First-principles data

Si(111):H with one H per top Si, etch step (*Si)GeHCl2 → *SiCl + GeHCl(g) (GeHCl leaving), 1.15 nm² surface cell by RPBE//r2SCAN+rVV10 (remark: r2SCAN+rVV10 missed its lab check on barriers) -> E_a 1.26 eV, E_a,rev (from an intermediate) 0.54 eV, overall barrier including desorption (largest rise from any state to a later one) 1.26 eV
amorphous SiO2 surface with an OH density of 4.1 nm⁻², etch step (*O)3Si(OH) + HF(g) + NH3(g) → (*O)3SiF + H2O(g) + NH3(g) (HF replacing OH, with NH3 as the proton's relay), Si site with initial Si–O bond lengths of 1.59, 1.61, 1.64 and 1.65 Å, cell area 1.45 nm² by HSE06-D3(BJ)//r2SCAN+rVV10 (remark: r2SCAN+rVV10 missed its lab check on barriers; one patch of a glass that a learned potential made; one site of one small amorphous model; the saddle covers only part of the step; the surface is metastable, as it has a lower form) -> activation energy from the adsorbed state 1.19 eV, E_TS relative to the separated reactants -0.57 eV, reverse reaction barrier with the products still adsorbed 0.93 eV, overall barrier including desorption (largest rise from any state to a later one) 1.47 eV